monoclinic YScC [#10] / r²SCAN / shortest distance from Sc to its first shell of neighbours 2.282 Å / longest distance from Sc to its first shell of neighbours 2.319 Å
Sc4HfTiIr6 [C2/m] / r²SCAN / shortest distance from Sc to its first shell of neighbours 2.759 Å / longest distance from Sc to its first shell of neighbours 3.406 Å